Calculated properties

compound & symmetry & functional & result \\
\hline
Sc$_2$CS & P6$_3$/mmc & r2SCAN & Fermi-level density of states 0.015 per eV per atom \\
C27H33N3O5 & P1 & r2SCAN+rVV10 & per-atom electron population of the occupied N(2p) states 3.5; occupied N 2p band centre relative to the VBM -6.16 eV \\
CaCo(AsO$_4$)F & C2/c & r2SCAN+U & conduction-band effective mass 0.49 m_e \\
Cs$_2$MoBrCl$_6$ & P$\bar{1}$ & r2SCAN+U+rVV10 & average volume per atom 31.6 A^3/atom \\
Cu$_2$FeSn$_3$S$_8$ & R$\bar{3}$m & r2SCAN & theoretical E$_g$ 0.00 eV \\
LaPt4Zn & F-43m & r2SCAN & reflectance (λ = 450 nm) 58 %; reflectance (λ = 550 nm) 52 %; reflectance (λ = 633 nm) 52 %; reflectance (λ = 650 nm) 51 % \\
Ba2Mg6AgGa & R-3m & r2SCAN & reflectance (λ = 450 nm) 64 %; reflectance (λ = 550 nm) 66 %; reflectance (λ = 633 nm) 63 %; reflectance (λ = 650 nm) 63 % \\
HgIr$_2$O$_6$ & C2/m & r2SCAN & minimum iridium–oxygen bond distance d$_{min}$ 1.93 Å; minimum mercury–oxygen bond distance d$_{min}$ 2.23 Å \\
C10H16N4O7Zn & P-1 & r2SCAN+rVV10 shifted to the HSE06 gap & long-wavelength index of refraction 1.67; ε$_{inf}$ 2.80; 589 nm refractive index 1.70; long-wavelength birefringence 0.270; Δn(589 nm) 0.299; Abbe no. 29 \\
Pd$_2$Pt$_6$Al & P4$_2$/mnm & r2SCAN & abs(C$_Q$) for Al 0.997 MHz; maximum aluminum nuclear quadrupole resonance (NQR) frequency 0.299 MHz \\
SrFeN$_3$ & Cmcm & GW (G₀W₀@HSE06) & theoretical E$_g$ 1.61 eV \\
SrCu$_3$Zr$_4$O$_{12}$ & Im$\bar{3}$ & r2SCAN & magnetization M 0.00 μB per atom \\